Compound  Space group  System  Theory  Mean in-plane tensile surface stress [N/m]
V4SiSe4S4 (210)  F-43m  terminated by Se (out of VSe) over S (out of SeS2), V, SeS (out of SeS2), V (out of VSe) and Si  r2SCAN  0.7